DFT results

crystal & space group & functional & remark & calculated band gap [eV] \\
\hline
HgMoO4 & C2/c & r2SCAN+D4 & - & 2.5 \\
tetragonal CaDy4Pd2Bi intermetallic & I4/mcm & r²SCAN & 4f levels left out & 0.0 \\
lanarkite-type Pb2O(SeO4) & - & HSE & - & 3.7 \\
tetragonal barium iridium silicide (BaIrSi3) & I4mm & GGA-PBE & - & 0.0 \\